Ni5AuIn2 in I4/mmm by AM05 -> formation energy -0.08 eV/atom
Ni3Al5 in C2/m by GGA-PBEsol -> formation energy -0.43 eV/atom
Ti3Ni3Si2Ge in P-6 by r²SCAN -> formation energy -0.78 eV/atom
Ca4SrTe5 in R-3m by PET-MAD-S 1.6 (machine-learned potential) -> formation energy -1.96 eV/atom